First-principles data

Crystal & Symmetry & System & Method & Remark & Result \\
\hline
additional O atom in a-Ta50Si20N30 & - & mean over cells & r2SCAN & not checked against measurements; a learned potential made the glass & zero-point correction to the activation energy of permeation (from triplet O2 gas) 0.02 eV \\
wurtzite-type GaN with lanthanum substituted on 8.33% of the cation sites & - & stress-free, one quasi-random Ga44La4N48 cell, lowest unconstrained path found for polarization reversal in 48 formula units & LDA & not checked against measurements & ΔE_sw (switching barrier) 89.0 meV per formula unit \\
monoclinic ZrO2 & P21/c & interstitial O, charge -1, spin 1/2, about C1 symmetry, nucleus: Zr with 8 O at 2.08 to 2.33 Å, 2.11 Å from the atom with the most spin & DD-PBE0 on HSE06 geometries & this charge is never the stable one & ⁹¹Zr nuclear quadrupole coupling constant (NQCC) 25.3 MHz; site spin magnetisation (Voronoi-cell integration) -0.017 electrons \\
O interstitial in an amorphous In-Zn mixed oxide (In:Zn = 2:1 by moles of metal) & - & at a site where it rests at charge 0 as a peroxide ion, with O bonded to In at 2.07 Å, In at 2.37 Å, and O bonded to Zn at 2.02 Å, In at 2.26 Å, In at 2.28 Å & HSE06 & a learned potential made the glass; not checked against measurements, and a related check on crystals missed; a single hole may be bound too weakly; one site in one model; includes a lasting rearrangement of the glass & effective correlation energy U_eff -0.83 eV \\
IGZO & P2/m & Hg incorporated on the Ga sublattice (HgGa), with its cations ordered, net spin 1 μB at charge 0 and 0 μB at charge -1 & r2SCAN & such values missed their lab check & ħΩ (charge 0, 0/-1 configuration coordinate) 30 meV; Franck–Condon shift d_FC in charge state -1, from the geometry of charge state 0 0.68 eV; S (q = -1, from the q = 0 geometry) 17; ħΩ (charge -1, 0/-1 configuration coordinate) 31 meV; emission FWHM at 0 K for electron capture in charge state 0 0.43 eV \\
pair of (001) TiN electrodes separated by amorphous HfO2 and amorphous SiO2 (stack enriched in O by 1.7 atoms/nm²) & - & Si atom (bonded to 3 O at 1.60 to 1.61 Å and 1 F at 1.63 Å; bonded to the added F; 3.6 Å into the amorphous SiO2 from the electrode's outer plane) at F on O's site (2.1 Å into the amorphous SiO2 from the electrode's outer plane) in a stack & r2SCAN & one small model of the interface & Si Bader charge (ground state) 3.36 e; number of electrons gained by the core-ionized atom in bands within ~1 eV of E_F 0.01 \\
the reaction Rh(hfac)(CO)2* + O* → Rh(CF3C(O)CC(CF3)O)(CO)2* + OH* on Rh(111) & - & hfac: hexafluoroacetylacetonate & rev-vdW-DF2 & this method puts whole depositions too far uphill & reaction energy with each species adsorbed separately 0.58 eV \\
surface decomposition of MoOCl4* to MoOCl3* + Cl* on the Si termination of tetragonal-phase MoSi2(112) & - & - & harmonic transition-state theory on optB88-vdW//rev-vdW-DF2 & the same calculation in rev-vdW-DF2 missed its lab check on barriers; the surface itself rearranges; the barrier may be too low, as DFT didn't follow the whole path; it probably has a faster way to split & log10 of the rate constant of the forward reaction in s⁻¹ at 200 °C 10.9; log10 of the rate constant of the forward reaction in s⁻¹ at 300 °C 11.2; log10 of the rate constant of the forward reaction in s⁻¹ at 400 °C 11.4; log10 of the reverse rate coefficient in s⁻¹ per surface site at 300 °C, for unit coverages of the reacting species 0.2; log10 of the reaction probability per gas-surface collision at 300 °C 0.0 \\